Simulation summary

Ga$_{3}$O$_{4}$ (gallium oxide) (C2/m) by r2SCAN meta-GGA -> crystal density 5.01 g cm⁻³, decomposition energy ΔE$_{d}$ (compound minus competing phases) 15 meV per atom, energy of cohesion 4.81 eV/atom
GaAl3Te6 (P1) by r2SCAN+rVV10 with independent particles and HSE06's gap, where absorption reaches 1 per μm (remark: by direct transitions alone, 0.32 eV above the indirect gap) -> E(α = 1 μm⁻¹) 1.62 eV
Ba$_{2}$TaNbO$_{6}$ (barium tantalum niobium oxide) (Fm$\bar{3}$m) by r2SCAN meta-GGA (remark: the magnetic order is undecided) -> net magnetic moment μ 0.00 μB/atom
Ga$_{8}$Se$_{5}$Te$_{7}$ (P1) by r2SCAN+rVV10 -> decomposition energy ΔE$_{d}$ (compound minus competing phases) 14 meV per atom
GeB2O5 (C2) by r2SCAN meta-GGA -> G 83 GPa, E 197 GPa
Ca$_{5}$VO$_{6}$ (calcium vanadium oxide) (C2/m) by r2SCAN+U -> B$_{0}$ 125 GPa
CaTi$_{3}$O$_{7}$ (calcium titanium oxide) (C2/c) by r2SCANh (remark: without LO-TO splitting) -> highest-frequency Γ mode without LO–TO splitting 872 1/cm
PbLaInTe3 (Imm2), temperature: 600, bands: hse06, carriers: holes, doping: 19 by strained cells' stresses (r2SCAN+rVV10) -> longitudinal elastic modulus (AMSET input) 63 GPa